PBEsol predicts that AgPd (Pmmn, no. 59) has a density of states within about 0.2 eV of the Fermi energy of 0.582 states/eV per atom, an average band velocity magnitude at E_F of 4.209 10⁵ m/s, an intraband plasma frequency ω_p (isotropic average) of 5.244 eV and a direction-averaged ρλ of 10.52 10⁻¹⁶ Ω m².

MS-B86bl predicts that MoV2TiN4 (P3m1, no. 156) has a density of states within about 0.2 eV of the Fermi energy of 0.478 states/eV per atom.

SCAN+rVV10 predicts that Al3Zn (Cmmm, no. 65) has a density of states within about 0.2 eV of the Fermi energy of 0.312 states/eV per atom and an average band velocity magnitude at E_F of 12.55 10⁵ m/s.

PBEsol predicts that VMo3Ta2C3 (P3m1, no. 156) has a density of states within about 0.2 eV of the Fermi energy of 0.457 states/eV per atom, a G_VRH of 148.1 GPa, a modulus of elasticity (Hill average) of 375.5 GPa, a c11 of 491.9 GPa, a c12 of 142.7 GPa and a c13 of 168.3 GPa.

r²SCAN+SOC predicts that Nb4Hf (C2/m, no. 12) has a density of states within about 0.2 eV of the Fermi energy of 1.373 states/eV per atom.

LDA predicts that Pd3Si2 (R-3m, no. 166) has a density of states within about 0.2 eV of the Fermi energy of 0.481 states/eV per atom.

r²SCAN+SOC gives SnHgSTe (C2/m, no. 12) (with the lattice vectors of PbSnSTe) a density of states within about 0.2 eV of the Fermi energy of 0.460 states/eV per atom.

r2SCAN predicts that Sc2S (P-3m1, no. 164) (+3.6% [1-100] uniaxial strain, lateral dimensions fixed) has a density of states within about 0.2 eV of the Fermi energy of 1.043 states/eV per atom, an average band velocity magnitude at E_F of 2.402 10⁵ m/s, an energy difference ΔE with respect to the unstrained lattice of 11.84 meV per atom and an axial stress under uniaxial loading (tensile positive) of 4.819 GPa.

optB88-vdW predicts that PtSrBaBr (P21/m, no. 11) (with the lattice vectors of BaSrPtI) has a density of states within about 0.2 eV of the Fermi energy of 0.404 states/eV per atom.

r²SCAN-L predicts that RhIrMo2 (P4/mmm, no. 123) (+1.6% (001) biaxial strain) has a density of states within about 0.2 eV of the Fermi energy of 0.544 states/eV per atom, an average band velocity magnitude at E_F of 6.621 10⁵ m/s, an energy difference ΔE with respect to the unstrained lattice of 10.40 meV per atom and a direction-averaged in-plane stress σ_ip (positive for tension) of 7.615 GPa.

r2SCAN predicts that Ba2ZrNbO6 (Fm-3m) (at 4 GPa) has a density of states within about 0.2 eV of the Fermi energy of 0.213 states/eV per atom.

BEEF-vdW predicts that Nb2VN3 (Cm, no. 8) has a density of states within about 0.2 eV of the Fermi energy of 0.160 states/eV per atom.